DFT results

Au1 Ni1, (001) thin film, thickness ≈ 14 Å
functional: r2SCAN
total magnetic moment per atom: 0.3 Bohr magnetons per atom

BaFeSi3 (I4mm), (100) surface, 10.6 Å film
functional: PBEsol
total magnetic moment per atom: 0.2 Bohr magnetons per atom

Ge1 Mn1 Sc1 (100) surface (P4/nmm), film thickness 9.5 Å
functional: LDA
total magnetic moment per atom: 0.6 Bohr magnetons per atom

Ni1 Pt4 (110) surface (I4/m), film thickness 12.9 Å
functional: BEEF-vdW
total magnetic moment per atom: 0.4 Bohr magnetons per atom